DFT results

CsGaS2-mC16 (biaxial ε_∥ = +1.2%, (001) plane) was studied in DFT-PBE, where its energy relative to the unstrained cell equals 0.279 meV/atom and its mean in-plane stress, positive in tension equals 0.238 GPa.
BaSrHf2O6 (space group P4/mmm) (+4.5% shear, axes [001] and [110]) was studied in DFT-PBE, where its energy relative to the unstrained cell equals 7.811 meV/atom and its shear stress equals 3.847 GPa.
Ge3SiO8 (space group C2/m) (-0.8% uniaxial strain parallel to [100]) was studied in DFT-PBEsol, where its energy relative to the unstrained cell equals 0.367 meV/atom and its uniaxial stress, positive in tension equals -1.602 GPa.
MnNi3 (space group P4/mmm) (+1.6% uniaxial strain parallel to [001]) was studied in PET-OMat-S (machine-learned potential), where its energy relative to the unstrained cell equals 1.405 meV/atom and its uniaxial stress, positive in tension equals 2.647 GPa.
Within DFT (r2SCAN), Hg2SSe (space group P3m1) (+2% uniaxial strain along [0001]) is found to have an energy relative to the unstrained cell of 2.077 meV/atom and a uniaxial stress, positive in tension of 1.243 GPa.
tetragonal CaTiO3 (biaxial ε_∥ = +2.4%, (001) plane) was studied in SevenNet-l3i5 (machine-learned potential), where its energy relative to the unstrained cell equals 11.59 meV/atom and its mean in-plane stress, positive in tension equals 6.576 GPa.
Within PET-MAD-S 1.6 (machine-learned potential), ZnWO4 (space group P2/c) (+4.5% shear, axes [100] and [010]) is found to have an energy relative to the unstrained cell of 1.212 meV/atom and a shear stress of 0.927 GPa.
rock-salt ZnO (space group Fm-3m) (+2% uniaxial strain along [110]) was studied in rigid-ion Morse (force field), where its energy relative to the unstrained cell equals 3.130 meV/atom and its uniaxial stress, positive in tension equals 5.449 GPa.
MgZn3O4 (space group Amm2) (+2% uniaxial strain parallel to [100]) was studied in PET-OMAD-S (machine-learned potential), where its energy relative to the unstrained cell equals 1.845 meV/atom and its uniaxial stress, positive in tension equals 2.414 GPa.
Within SevenNet-l3i5 (machine-learned potential), a 2D form of WMoTe4 (-0.8% equibiaxial in-plane strain) is found to have an energy relative to the unstrained cell of 1.485 meV/atom and a mean in-plane stress, positive in tension of -0.817 N/m.
Within DFT-PBE, MgCd2PAs (space group P3m1) (+1.2% uniaxial strain parallel to [11-20]) is found to have an energy relative to the unstrained cell of 0.329 meV/atom and a uniaxial stress, positive in tension of 0.426 GPa.
Within optB88-vdW, SnGe3S2Se2 (space group Pm) (biaxial ε_∥ = +1.6%, (001) plane) is found to have an energy relative to the unstrained cell of 3.064 meV/atom and a mean in-plane stress, positive in tension of 1.185 GPa.
Within MACE-MPA-0 (machine-learned potential), Li2SbOF5 (space group P3_1) (biaxially strained by +1.6% in the (0001) plane, cell otherwise fixed) is found to have an energy relative to the unstrained cell of 1.447 meV/atom and a mean in-plane stress, positive in tension of 1.155 GPa.
Ag3Cu9Sn4 (space group Pm) (+4.5% uniaxial strain along [001], other dimensions held) was studied in SevenNet-l3i5 (machine-learned potential), where its energy relative to the unstrained cell equals 9.879 meV/atom and its uniaxial stress, positive in tension equals 4.152 GPa.
Within PET-OMat-S+D3(BJ) (machine-learned potential), WMoSSe3 (space group Cm) (-2.4% biaxial strain in the (100) plane, other dimensions held) is found to have an energy relative to the unstrained cell of 17.12 meV/atom and a mean in-plane stress, positive in tension of -6.212 GPa.
Cs2Pb2Cl3Br3 (space group P-4m2) (+3% biaxial strain in the (001) plane) was studied in PET-OMAD-S (machine-learned potential), where its energy relative to the unstrained cell equals 10.82 meV/atom and its mean in-plane stress, positive in tension equals 1.423 GPa.
MgLa2O4 (space group I4/mmm) (+1.6% biaxial strain in the (001) plane, other dimensions held) was studied in DFT-PBE, where its energy relative to the unstrained cell equals 6.217 meV/atom and its mean in-plane stress, positive in tension equals 4.386 GPa.
Within PBE+D3(BJ), Sb2Te3 (space group R-3m) (+1% biaxial strain in the (0001) plane) is found to have an energy relative to the unstrained cell of 1.336 meV/atom and a mean in-plane stress, positive in tension of 0.685 GPa.
Within PBE+D3, RbC8 (space group P6/mmm) (biaxial ε_∥ = -1%, (0001) plane) (remark: doubtful) is found to have an energy relative to the unstrained cell of 5.554 meV/atom.
Within CHGNet 0.3.0+D3(BJ) (machine-learned potential), AlBN2 (space group Pmc2_1) (uniaxially strained by +3% along [100], zero transverse strain) is found to have an energy relative to the unstrained cell of 8.519 meV/atom and a uniaxial stress, positive in tension of 10.18 GPa.
Within DFT-PBEsol, Cs3Cl2Br (space group Immm) (-1.2% uniaxial strain along [100]) is found to have an energy relative to the unstrained cell of 0.265 meV/atom and a uniaxial stress, positive in tension of -0.141 GPa.
Within DFT (r2SCAN), SnSi7 (space group Amm2) (+1% biaxial strain in the (001) plane) is found to have an energy relative to the unstrained cell of 2.183 meV/atom and a mean in-plane stress, positive in tension of 1.581 GPa.
SiGe3 (space group P-4m2) (+2.4% biaxial strain in the (001) plane) was studied in DFT-PBE, where its energy relative to the unstrained cell equals 9.883 meV/atom and its mean in-plane stress, positive in tension equals 2.716 GPa.
CaPt2Al9 (space group P6/mmm) (-1% biaxial strain in the (0001) plane) was studied in MACE-MPA-0 (machine-learned potential), where its energy relative to the unstrained cell equals 1.791 meV/atom and its mean in-plane stress, positive in tension equals -1.578 GPa.
Within SevenNet-0+D3(BJ) (machine-learned potential), ScInGa2O6 (space group R3) (biaxially strained by +1.5% in the (0001) plane, cell otherwise fixed) is found to have an energy relative to the unstrained cell of 6.923 meV/atom and a mean in-plane stress, positive in tension of 6.466 GPa.
Within GFN1-xTB (tight binding), 4H-SiC (+0.5% uniaxial strain parallel to [0001]) is found to have an energy relative to the unstrained cell of 0.372 meV/atom and a uniaxial stress, positive in tension of 2.131 GPa.
TiSiO4 (space group Cmmm) (biaxial ε_∥ = -0.5%, (001) plane) was studied in rigid-ion Morse (force field), where its energy relative to the unstrained cell equals 0.663 meV/atom and its mean in-plane stress, positive in tension equals -2.300 GPa.
Within DFT-PBEsol, Cs5ClBr4 (space group I4/m) (+4.5% shear, axes [100] and [001]) is found to have an energy relative to the unstrained cell of 0.898 meV/atom and a shear stress of 0.141 GPa.
delta′-Ti2N (biaxial ε_∥ = +1.5%, (001) plane) was studied in GFN1-xTB (tight binding), where its energy relative to the unstrained cell equals 3.472 meV/atom and its mean in-plane stress, positive in tension equals 2.836 GPa.
rock-salt TlI (biaxial ε_∥ = +1%, (001) plane) was studied in PET-OMat-S (machine-learned potential), where its energy relative to the unstrained cell equals 0.941 meV/atom and its mean in-plane stress, positive in tension equals 0.324 GPa.
A 2D form of PdSeO3 (+3% equibiaxial in-plane strain) was studied in DFT (r2SCAN) (remark: doubtful: it includes the strain energy of another functional's geometry), where its energy relative to the unstrained cell equals 1.163 meV/atom.
Within DFT-PBEsol, ScGe2NbO6 (space group Amm2) (biaxial ε_∥ = -1%, (001) plane) is found to have an energy relative to the unstrained cell of 1.740 meV/atom and a mean in-plane stress, positive in tension of -2.074 GPa.